{"compound": "rhombohedral Al4C3", "space_group": "R-3m", "system": "+4.5% biaxial strain in the (11-20) plane", "method": "PBEsol", "lowest q = 0 optical phonon frequency ν_opt (minus sign if imaginary) [cm^-1]": 164.1, "orientationally averaged electronic relative permittivity ε_r,∞": 8.629, "orientationally averaged refractive index in the long-wavelength limit": 2.938, "experiment": "unstrained Al4C3 (hexagonal, R-3m): refractive index 2.7 (at 589 nm)"}
{"compound": "Rb2Te (rubidium telluride)", "space_group": "#194", "system": "external pressure of 1.5 GPa", "method": "PET-MAD-S 1.6 (machine-learned potential)", "lowest q = 0 optical phonon frequency ν_opt (minus sign if imaginary) [cm^-1]": 45.91}
{"compound": "AuI (gold monoiodide)", "space_group": "#138", "method": "MACE-MPA-0+D3(BJ) (machine-learned potential)", "lowest q = 0 optical phonon frequency ν_opt (minus sign if imaginary) [cm^-1]": 15.53}
{"compound": "CsLiClI", "space_group": "R3m", "method": "PBE", "lowest q = 0 optical phonon frequency ν_opt (minus sign if imaginary) [cm^-1]": -61.03, "orientationally averaged electronic relative permittivity ε_r,∞": 3.038, "orientationally averaged refractive index in the long-wavelength limit": 1.743, "Δn (n_e − n_o)": 0.013}
{"compound": "CuPt-ordered In0.5Ga0.5Sb", "system": "uniaxial strain ∥ [11-20]: +2%, transverse dimensions constant", "method": "PET-OMat-S (machine-learned potential)", "lowest q = 0 optical phonon frequency ν_opt (minus sign if imaginary) [cm^-1]": 30.00}
{"compound": "CGeSn2", "space_group": "#115", "method": "r2SCAN", "lowest q = 0 optical phonon frequency ν_opt (minus sign if imaginary) [cm^-1]": 77.44}
{"compound": "ordered Cd0.5Zn0.5S", "space_group": "#115", "system": "external pressure of 4.5 GPa", "method": "PBEsol", "lowest q = 0 optical phonon frequency ν_opt (minus sign if imaginary) [cm^-1]": 57.06, "orientationally averaged electronic relative permittivity ε_r,∞": 6.224, "orientationally averaged refractive index in the long-wavelength limit": 2.495}
{"compound": "ZnCd", "space_group": "Fd-3m", "method": "PBEsol", "lowest q = 0 optical phonon frequency ν_opt (minus sign if imaginary) [cm^-1]": 77.78}